TiTa6W5 [Amm2, No. 38], spin-orbit: if heavy by Eliashberg theory (on r²SCAN's linear response, with PBEsol's spin-orbit correction) => r2SCAN-based isotropic Migdal–Eliashberg critical temperature corrected for spin-orbit interaction where applicable 1.5 K, anisotropic Migdal–Eliashberg critical temperature Tc (r²SCAN, SOC-corrected where applicable) 1.7 K, λep 0.54, logarithmic average phonon frequency ω_log 14.5 meV, γ (r2SCAN, with SOC correction if any) 38.96 mJ/(mol K²), defect-free London length λL calculated with r2SCAN, including the spin-orbit correction if any 41 nm
Li2LaGa4 [R-3m, No. 166] by isotropic Eliashberg theory in r²SCAN => r2SCAN-based isotropic Migdal–Eliashberg critical temperature corrected for spin-orbit interaction where applicable 0.1 K
La7Rh5 [C2/m, No. 12] by isotropic Eliashberg theory in r²SCAN => r2SCAN-based isotropic Migdal–Eliashberg critical temperature corrected for spin-orbit interaction where applicable 0.8 K
NdZnGa3 [I4mm, No. 107] by isotropic Eliashberg theory in r²SCAN => r2SCAN-based isotropic Migdal–Eliashberg critical temperature corrected for spin-orbit interaction where applicable 0.0 K
La4Zn2O [I4/mmm, No. 139] by isotropic Eliashberg theory in r²SCAN => r2SCAN-based isotropic Migdal–Eliashberg critical temperature corrected for spin-orbit interaction where applicable 0.0 K
Ba2GaSn3 [P3m1, No. 156], spin-orbit: if heavy by Eliashberg theory (on r²SCAN's linear response, with PBEsol's spin-orbit correction) => r2SCAN-based isotropic Migdal–Eliashberg critical temperature corrected for spin-orbit interaction where applicable 3.2 K, anisotropic Migdal–Eliashberg critical temperature Tc (r²SCAN, SOC-corrected where applicable) 3.4 K, λep 0.854, logarithmic average phonon frequency ω_log 6.6 meV, γ (r2SCAN, with SOC correction if any) 8.51 mJ/(mol K²), defect-free London length λL calculated with r2SCAN, including the spin-orbit correction if any 125 nm
LaMgCu [P-62m, No. 189] by isotropic Eliashberg theory in r²SCAN => r2SCAN-based isotropic Migdal–Eliashberg critical temperature corrected for spin-orbit interaction where applicable 3.4 K
In3Se2S2 [C2/m, No. 12] by isotropic Eliashberg theory in r²SCAN => r2SCAN-based isotropic Migdal–Eliashberg critical temperature corrected for spin-orbit interaction where applicable 2.9 K